Compound	Symmetry	Case	observed	Theory	Remark	Result
HfZrS4	C2/m	-	-	HSE06@PBE	-	calculated smallest valence-to-conduction band gap at the same k-point 1.680 eV
Janus SnSSe	-	free-standing 2D crystal, 3 monolayers	-	rev-vdW-DF2	doubtful	electron affinity (EA) 5.97 eV
Si2GeSn	P-4m2	neutral Si vacancy, under +2% of biaxial strain in the (001) plane, 32-atom cell	-	PBEsol	-	average outward displacement of the defect's nearest neighbors -0.235 angstrom; largest host-atom relaxation distance 0.376 angstrom
ordered ZnSe$_{0.4}$Te$_{0.6}$	R3m	(11$\bar{2}$0) face, thickness t = 6.4 Å	-	WC	-	ionization potential 5.41 eV
Zr3Si3N8	Pm	-	-	PW91	doubtful	conduction-band effective mass 0.93 mₑ
Sn$_{2}$SiGeO$_{8}$	Pmmm	-	-	rigid-ion Morse (force field)	-	V/N 10.4 Å^3/atom
chalcopyrite copper gallium telluride	I$\bar{4}$2d	Zn$_\text{Cu}$ center, doped at 1 in 8, biaxially strained by +1.6% in the (001) plane	-	PBE	-	unit cell dimension a 6.193 angstrom; lattice parameter c 12.10 angstrom; average of the 4 shortest interatomic distances from the doping site 2.694 angstrom; volumetric strain based on volume per atom 1.282 %
corundum-type indium oxide	R$\bar{3}$c	(0001) face, thickness t = 9.7 Å	In2O3 (Ia-3): electron affinity 4.5 eV	HSE06@PBE	-	electron affinity (EA) 4.82 eV
Sc3GaN4	I4/mmm	(100) surface, 9.0 Å film	-	HSE06	-	electron affinity (EA) 2.33 eV
EuTe (europium telluride)	Fm$\bar{3}$m	(001) face, thickness t = 6.4 Å	-	PBEsol	-	maximum site-projected spin moment 6.639 Bohr magnetons
NbP	I41md	(110) surface, 7.0 Å film	-	PBEsol	-	work function Φ 3.99 eV
Li$_{3}$InGa	R3m	(11$\bar{2}$0) face, thickness t = 9.2 Å	-	PBE	-	surface energy per unit area 0.66 J/m^2
orthorhombic germanium selenide	-	free-standing 2D crystal, 2 monolayers	-	LDA	doubtful	hole effective mass m$_{h}$* harmonically averaged over directions 0.154 mₑ
HfZrTiN$_{3}$	P3m1	vanadium substitutional on Zr, sublattice concentration 1/4	-	PBE	doubtful: it includes the strain energy of another functional's geometry	substitutional energy 1.68 eV
AlWMo	I4mm	(100) face, thickness t = 4.8 Å	-	optB88-vdW	doubtful: it includes the strain energy of another functional's geometry	surface energy per unit area 3.04 J/m^2
HfZrTi$_{2}$Si$_{8}$	Cm	As$_\text{Si}$ center (site 5 of 6), sublattice concentration 1/16	-	r2SCAN	doubtful: it includes the strain energy of another functional's geometry	substitutional energy 0.60 eV